DFT results

[r²SCAN] tetragonal aluminum antimonate (AlSbO4) (#109): average volume per atom = 10.2 A^3/atom